Fr4TlF5 (I4), neutral Fr-on-Tl antisite, 40-atom cell, from the pure elements; HSE06; E_f -1.66 eV
MoTa7 (R-3m, no. 166), (11-20)-oriented surface, slab thickness = 11.5 Å; EAM (force field); surface energy 2.03 J/m2